Calculated properties

PBEsol predicts that cubic AuSbAs (space group P213, #198) has a density of states within about 0.4 eV of the Fermi energy of 0.395 states/eV per atom, a Voigt–Reuss–Hill shear modulus of 29.45 GPa, a Hill-averaged Young's modulus of 80.14 GPa, a C11 of 150.3 GPa, a C12 of 68.65 GPa and a C44 of 23.61 GPa. r²SCAN predicts that orthorhombic V2W3Sn (space group Cmmm, #65) has a lattice parameter a of 4.372 Å, a b-axis lattice constant of 13.07 Å, a c lattice constant of 3.291 Å, a crystal density of 13.64 g cm⁻³ and a mean nearest-neighbor separation of 2.687 Å. SevenNet-0 (machine-learned potential) predicts that trigonal Ti2CrRuN4 (space group P3m1, #156) (remark: without LO-TO splitting) has a highest optical phonon frequency at Γ of 637 1/cm. rev-vdW-DF2 predicts that Si7C6Ge (space group R3m) (at 2 GPa) has a volume per atom of 12 Å3/atom. HSEsol gives hexagonal ScAuSn (space group P63/mmc, #194) a density of states within about 0.2 eV of the Fermi energy of 0.315 states/eV per atom. r2SCAN-L gives Co3Ni (space group P-6m2) (+1% biaxial strain in the (0001) plane, other dimensions held) a magnetic moment of 1.4 μB per atom. vdW-DF2 gives Mg4P2BrCl (space group I-4) (remark: doubtful: it includes the strain energy of another functional's geometry) a heat of formation of -1.2 eV/atom. r2SCAN+D3(BJ) predicts that triclinic Hf2ZrSnS8 (space group P1, #1) (P1 ordering) has a heat of formation of -1.5 eV/atom. HSE06 gives cubic CuSnSb (space group F-43m, #216) a volume per atom of 23 Å3/atom. BEEF-vdW gives triclinic C24H12Cl4N4O2S8 (space group P-1, #2) a density of states within about 0.4 eV of the Fermi energy of 0.082 states/eV per atom. r²SCAN predicts that PdB (space group I41/amd) (remark: doubtful: the cell is unstable against strain in DFT) has a Voigt–Reuss–Hill shear modulus of 15.64 GPa, a Hill-averaged Young's modulus of 45.68 GPa, a C11 of 201.7 GPa, a C12 of 160.4 GPa, a C13 of 194.8 GPa and a C33 of 337.6 GPa. PBEsol gives hexagonal Ti3Ni3Si2Ge (space group P-6, #174) a volume per atom of 13 Å3/atom.